## lutetium oxychloride (LuOCl) in R$\bar{3}$m, rhombohedral, shells: Cl 3p O 2p
PBE-1/2 on Cl 3p and O 2p results
E$_{g}$^dir − E$_{g}$ (PBE-1/2 on Cl 3p and O 2p): 0.08 eV